compound & space group & functional & ⟨d$_{NN}$⟩ (K site, 10-fold coordination) [Å] \\
\hline
KAuCl₄ & C2/c & r²SCAN & 3.415 \\